Simulation summary

Formula	Symmetry	System	Functional	Remark	Result
LuSi	Cmcm	0.2 at.% excess Lu	RPBE + transition-state theory with r²SCAN vibrations	the same calculation in r2SCAN missed its lab check on diffusion in compounds; a lower path may exist	Arrhenius activation energy of the b-axis net-transport diffusion coefficient (not the tracer one) of Lu at 300 °C 3.64 eV; log₁₀ of the b-axis Lu diffusivity for net mass transport (not the tracer diffusivity) in cm²/s at 100 °C -51.9; log₁₀ of the b-axis Lu diffusivity for net mass transport (not the tracer diffusivity) in cm²/s at 300 °C -34.6; log₁₀ of the b-axis Lu diffusivity for net mass transport (not the tracer diffusivity) in cm²/s at 400 °C -29.9
Al$_3$Lu	Pm$\bar{3}$m	0.2 at.% excess Al	RPBE + transition-state theory with r²SCAN vibrations	the same calculation in r2SCAN missed its lab check on diffusion in compounds; a lower path may exist	Arrhenius activation energy of the Lu net-transport diffusion coefficient (not the tracer one) at 300 °C 3.08 eV; log10 of the mass-transport (non-tracer) diffusion coefficient of Lu in cm²/s at 100 °C -42.9; log10 of the mass-transport (non-tracer) diffusion coefficient of Lu in cm²/s at 300 °C -28.5; log10 of the mass-transport (non-tracer) diffusion coefficient of Lu in cm²/s at 400 °C -24.5
Al$_2$Lu	Fd$\bar{3}$m	0.2 at.% excess Lu	RPBE + transition-state theory with r²SCAN vibrations	the same calculation in r2SCAN missed its lab check on diffusion in compounds; a lower path may exist	Arrhenius activation energy of the Lu net-transport diffusion coefficient (not the tracer one) at 300 °C 1.71 eV; log10 of the mass-transport (non-tracer) diffusion coefficient of Lu in cm²/s at 100 °C -27.5; log10 of the mass-transport (non-tracer) diffusion coefficient of Lu in cm²/s at 300 °C -19.5; log10 of the mass-transport (non-tracer) diffusion coefficient of Lu in cm²/s at 400 °C -17.2